AgCu2Zn3 (P4/mmm, tetragonal)
functional: SevenNet-l3i5 (machine-learned potential)
remark: doubtful: it relaxed to a cell whose proportions differ from the given one's by over 8%
C44: 18.25 GPa
Poisson's ratio (Voigt–Reuss–Hill average): 0.422
polycrystalline longitudinal sound velocity: 3.986 km s⁻¹
aggregate shear-wave velocity VS: 1.466 km s⁻¹
θD from elastic constants: 204.9 K

Sc3Ge2 (R-3, rhombohedral), neutral Sc self-interstitial (Sc_i), simulation box of 30 atoms
functional: DFT (PBEsol)
electronic density of states near the Fermi level (within about 0.4 eV): 0.812 states/eV per atom